rev-vdW-DF2 run on bilayer of BiTeI (Te-Bi-I from the bottom) sliding from AbC AcB to AbC BaC stacking, stacking notation starts at the bottom, capitals mark anions (remark: not checked against measurements) finished: a (fixed at the monolayer value) = 4.354 Å, change in the vacuum-to-vacuum electric potential difference, top minus bottom = -44.8 mV, half the magnitude of the change in 2D out-of-plane polarization on switching = 0.198 pC/m
DFT (r2SCAN) run on arsenic vacancy near the interface of (110)-oriented GaAs with HfO2, 7.1 Å into the GaAs from interface 1, the upper (110) face of GaAs against HfO2, at a site bonded to 4 Ga, Fermi level at the VBM of GaAs, against grey As (remark: one site in one model; not checked against measurements) finished: E^f (q = +3) = 3.84 eV, E^f (q = +2) = 3.67 eV, E^f (q = +1) = 3.17 eV, E^f (q = 0) = 3.64 eV, E^f (q = -1) = 4.01 eV